With r2SCAN+U, we obtain for LiFe₈O₁₂ (P1) a net magnetization of 0.5 μB per atom. With r2SCAN, we obtain for LaPt₂Si₂ (P4/nmm) a net magnetization of 0.0 μB per atom. With r2SCAN, we obtain for K2NiF4-type Sr₂CoO₄ (remark: the magnetic order is undecided) a net magnetization of 0.3 μB per atom. With HSE06, we obtain for PdAs₂ (C2/c) a net magnetization of 0.0 μB per atom. Calculations on MnZrO₃ (R3c) with r2SCAN+U yield a net magnetization of 0.0 μB per atom. Calculations on SrCuF4 (I4/mcm) with r2SCAN+U yield a net magnetization of 0.0 μB per atom. Calculations on ZrMoN2 (P63/mmc) with r2SCAN yield a net magnetization of 0.0 μB per atom. With r2SCAN, we obtain for PbSiO₄ (I4̄) a net magnetization of 0.0 μB per atom. With r2SCAN, we obtain for YCo₂In (Pmma) (remark: the magnetic order is undecided) a net magnetization of 0.0 μB per atom. With r2SCAN+rVV10, we obtain for alpha-GaTe a net magnetization of 0.0 μB per atom. Calculations on Sc2Zr2Co2In5 (P2/m) with r2SCAN yield a net magnetization of 0.0 μB per atom. Calculations on Ag₂CdSiTe₃Se (Cm) with r2SCAN+rVV10 yield a net magnetization of 0.0 μB per atom. With r2SCAN, we obtain for C15 TiCo₂ a net magnetization of 0.7 μB per atom. Calculations on InGa₂AlO₆ (C2/c) with r2SCAN yield a net magnetization of 0.0 μB per atom. Calculations on Ca₂Pt₃O₈ (R3̄m) with r2SCAN yield a net magnetization of 0.0 μB per atom. With r2SCAN, we obtain for Na₂S (P6₃/mmc) a net magnetization of 0.0 μB per atom. With r2SCAN+rVV10, we obtain for YCrB₄ (Pbam) a net magnetization of 0.0 μB per atom. Calculations on BaGa2GeS6 (P1) with HSE06 yield a net magnetization of 0.0 μB per atom. Calculations on kesterite Cu₂ZnSiTe₄ with HSE06+D3 yield a net magnetization of 0.0 μB per atom. With r2SCAN, we obtain for Fe₉Ga₇O₂₄ (P1) a net magnetization of 0.0 μB per atom. Calculations on LiAlTe2 (I-42d) with r2SCAN+rVV10 yield a net magnetization of 0.0 μB per atom. Calculations on MgCoGa (Imma) with PBEsol (remark: the magnetic order is undecided) yield a net magnetization of 0.3 μB per atom. With r2SCAN, we obtain for Y₅ZrN₆ (C2/m) a net magnetization of 0.0 μB per atom. With r2SCAN+rVV10, we obtain for Heusler Co₂NbGa a net magnetization of 0.5 μB per atom. Measurements on it find a saturation moment per atom of 0.347 μB (at 4.2 or 5 K).